Computed values

Ta2MoCN2 (Amm2, no. 38) | r²SCAN+rVV10 (remark: doubtful: it includes the strain energy of another functional's geometry) | formation energy per atom -0.9 eV per atom
germanium(II) sulfide (GeS) (F-43m, no. 216) | rev-vdW-DF2 | formation energy per atom 0.0 eV per atom; vs experimental value: GeS (Pnma): formation enthalpy = -69 kJ/mol (298 K)